Calculated properties

Q: What does r²SCAN give for InKO6Ti2 (space group C2/c, #15)?
A: The E above hull is 31 meV per atom, the E_coh is 5.74 eV per atom and the theoretical density is 3.98 g/cm3.

Task: estimate the r²SCAN result for MgPd5As2 (space group C2/m).
Answer: C_abs/V of a small sphere in water (400–700 nm) 20 μm²/μm³ and C_abs/V of a small sphere in water (700–1350 nm) 5.3 μm²/μm³

Task: estimate the r²SCAN result for CaCrN4Zr2 (space group Cmcm, #63).
Answer: N(EF) 0.29 per eV per atom

Task: estimate the r2SCAN+U result for Li2Mn3CrO8 (space group C2/m).
Answer: mean Cr spin moment together with the spin it induces in its surroundings 3 μ_B